DFT results

V_Zr in baddeleyite (zirconium oxide) (charge -1, spin 1/2, about C1 symmetry, nucleus: Zr with 7 O at 2.04 to 2.39 Å, 3.34 Å from the atom with the most spin) was studied in DD-PBE0 on HSE06 geometries (remark: the state is in doubt; the isotropic part is numerically unsure by about 3 MHz; the isotropic part lacks core polarization), where its isotropic ⁹¹Zr HFCC equals 2.56 MHz.

Within r²SCAN on HSE06 geometries, La_Zr in ordered Hf0.5Zr0.5O2 (space group Pc) (polar orthorhombic phase, Hf and Zr in alternate (001) planes, charge +2, spin 3/2, about C1 symmetry, nucleus: Zr with 7 O at 2.01 to 2.26 Å, 2.2 Å from the atom with the most spin) (remark: a lower, rearranged state exists; the ground state is unsure; the defect's images may have set the spin's place; the isotropic part is numerically unsure by about 3 MHz; the isotropic part lacks core polarization; in a test radical the isotropic part was over 25% off the all-electron value) is found to have an isotropic ⁹¹Zr HFCC of 5.35 MHz.